At the vdW-DF2 level, dimethylaluminium chloride adsorbed on adsorbate-free NiAl(110) (undissociated, 1.08 molecules/nm²) (remark: the same calculation in r2SCAN+rVV10 missed its lab check) shows an adsorption energy (against half a free [AlMe2Cl]2 molecule) of -0.10 eV. At the B2GP-PLYP-D3(BJ)//ωB97X-D3(BJ) level, the gas-phase dissociative electron attachment e⁻ + BMe2(O2CH) → BMe2⁻ + O2CH (remark: not checked against measurements) shows a thermochemical threshold energy at 0 K of 5.78 eV.